* fluorinated wurtzite ZnO(0001) (5.6 bridging F/nm²) after substitution of 1.8 O/nm² by 2 F each, reaction O(surface) + 2 HF(g) → 2 F(surface) + H2O(g), simulation cell with a 1.08 nm² cross-section parallel to the surface: rev-vdW-DF2//r2SCAN+rVV10 (remark: not checked against measurements; a rebuilt layer, which a real surface needn't reach; the polar slab has an unscreened field) mean reaction energy (from zero up to this coverage) -1.51 eV, mean reaction energy (from 0.9 per nm² up to this coverage) -1.43 eV
* initially bare rutile-phase SnO2(110) with O replaced by Cl (2 Cl per O) at an areal density of 7.0 O nm⁻², reaction O(surface) + 2 HCl(g) → 2 Cl(surface) + H2O(g), simulation cell with a 1.29 nm² cross-section parallel to the surface: HSE06//r2SCAN+rVV10 (remark: not checked against measurements; a rebuilt layer, which a real surface needn't reach; sensitive to the slab's thickness) mean reaction energy (from zero up to this coverage) -0.70 eV, mean reaction energy (from 4.7 per nm² up to this coverage) 0.74 eV
* clean Mo(100) surface after uptake of 10.1 S atoms/nm², reaction 1/2 S2(g) → S(surface), simulation cell with a 0.79 nm² cross-section parallel to the surface: r2SCAN+rVV10 (remark: this method missed its lab check; r2SCAN+rVV10's magnetism here may be an artefact) mean reaction energy (from zero up to this coverage) -3.74 eV, mean reaction energy (from 7.6 per nm² up to this coverage) -3.23 eV
* hydroxylated β-Ga2O3(010) (initially 5.8 terminal and 5.8 bridging OH/nm²) with 0.7 OH/nm² replaced by Cl, reaction OH(surface) + 1/2 Cl2(g) → Cl(surface) + 1/2 O2(g) + 1/2 H2(g), simulation cell with a 1.37 nm² cross-section parallel to the surface: HSE06//r2SCAN+rVV10 (remark: not checked against measurements) mean reaction energy (from zero up to this coverage) 1.03 eV
* Ge(111), with one H on each top Ge atom, after replacing 0.8 H per nm² by I, reaction H(surface) + HI(g) → I(surface) + H2(g), 1.25 nm² cell: r2SCAN+rVV10 (remark: this method missed its lab check on metals) mean reaction energy (from zero up to this coverage) -1.07 eV
* Si(100)-(2×1) passivated with one H per dimer atom (two per dimer) at an adsorbed HF coverage of 3.4 per nm², reaction HF(g) → HF(surface, split or whole), simulation cell with a 1.18 nm² cross-section parallel to the surface: HSE06//r2SCAN+rVV10 (remark: r2SCAN+rVV10 missed its lab check on metals; a rebuilt layer, which a real surface needn't reach) mean reaction energy (from zero up to this coverage) -1.11 eV, mean reaction energy (from 2.5 per nm² up to this coverage) -1.26 eV
* clean Al(111) surface after uptake of 7.3 N atoms/nm², reaction 1/2 N2(g) → N(surface), simulation cell with a 0.83 nm² cross-section parallel to the surface: r2SCAN+rVV10 (remark: this method missed its lab check; a rebuilt layer, which a real surface needn't reach) mean reaction energy (from zero up to this coverage) -1.79 eV, mean reaction energy (from 4.8 per nm² up to this coverage) -1.89 eV
* initially bare (10-10) surface of AlN after replacing 4.3 N per nm² with 3 Br each, reaction N(surface) + 3/2 Br2(g) → 3 Br(surface) + 1/2 N2(g), simulation cell with a 0.93 nm² cross-section parallel to the surface: r2SCAN+rVV10 (remark: not checked against measurements; a rebuilt layer, which a real surface needn't reach) mean reaction energy (from zero up to this coverage) -3.85 eV